Computed values

At the DFT (PBEsol) level, ZrHfPd2Si4 (space group Pm) shows a mean distance from the Hf site to its 7 nearest neighbours of 2.685 Å.